## InGaZnO<sub>4</sub> in the amorphous phase, In atom (bonded to 6 O; 3.91 Å from the defect) at interstitial H (charge +1; as a hydroxyl; nearest metals Zn at 2.4 Å, Zn at 2.5 Å, Zn at 2.6 Å, In at 2.7 Å and Zn at 2.9 Å)
r²SCAN results
remark: not checked against measurements; a learned potential made the glass; includes a lasting rearrangement of the glass; without the cell's charged background, about 0.2 eV higher per unit of positive charge; with the core hole its sign may differ
initial-state In 1s binding energy relative to the average for indium in the defect-free film: -0.13 eV
initial-state In 1s core-level binding energy shift relative to the same atom in the defect-free structure: 0.10 eV